Computed values

Cs₂AgAuCl₆ (I4cm) | r2SCAN with spin-orbit coupling | band gap with spin-orbit coupling in r2SCAN: 1.28 eV
CsCu₂I₃ (Cmcm) | r2SCAN with spin-orbit coupling | band gap with spin-orbit coupling in r2SCAN: 2.62 eV
CsLaIrH₅ (P4/nmm) | r2SCAN with spin-orbit coupling | band gap with spin-orbit coupling in r2SCAN: 0.24 eV
PbLuCuSe₃ (Cmcm) | r2SCAN with spin-orbit coupling | band gap with spin-orbit coupling in r2SCAN: 0.96 eV
Cs₂HgGePo₄ (I4̄2m) | r2SCAN with spin-orbit coupling | band gap with spin-orbit coupling in r2SCAN: 0.00 eV
Cs₃AuSn₄ (Pmmn) | r2SCAN with spin-orbit coupling | band gap with spin-orbit coupling in r2SCAN: 0.84 eV
SrWO₄ (I4₁/amd) | r2SCAN with spin-orbit coupling | band gap with spin-orbit coupling in r2SCAN: 5.05 eV
half-Heusler LuPtSb | r2SCAN with spin-orbit coupling | band gap with spin-orbit coupling in r2SCAN: 0.00 eV
La₂BrCl₂ (C2/m) | r2SCAN with spin-orbit coupling | band gap with spin-orbit coupling in r2SCAN: 0.35 eV
chalcopyrite CuGaSe₂ | r2SCAN with spin-orbit coupling | band gap with spin-orbit coupling in r2SCAN: 0.54 eV; vs experimental value: band gap = 1.67 eV (chalcopyrite, direct)
Tl₂Cu₂TiS₄ (P4₂/mcm) | r2SCAN with spin-orbit coupling | band gap with spin-orbit coupling in r2SCAN: 1.01 eV
Ag2GeTe3 (Cmc21) | r2SCAN with spin-orbit coupling | band gap with spin-orbit coupling in r2SCAN: 0.12 eV; vs experimental value: Ag2GeTe3 (phase not stated): band gap = 0.25 eV (existence of the compound disputed)